Simulation summary

1. the 180° domain wall on (010) in polar orthorhombic (Pca21) ZrO2, with the tetragonal pattern reversed and the polar layers shifted by half a cell, strained across the polar axis by 0% along a and -3% along b: r2SCAN+rVV10 avg. Zr bond length, mid-domain 2.149 angstrom, average length of the bonds formed by Zr at the domain boundary 2.150 angstrom, average bond distance around Zr in the transition state of domain-wall migration 2.144 angstrom